PBEsol on HSE06 geometries run on SiO2 on the polar faces of 4H-SiC (model 4), model's only C atom bonded to three C and one H in the 4H-SiC in a stack (remark: atoms' shifts narrowly missed their lab check; one small model of the interface) finished: initial-state C 1s binding-energy shift (relative to the mean line inside the 4H-SiC) = 2.16 eV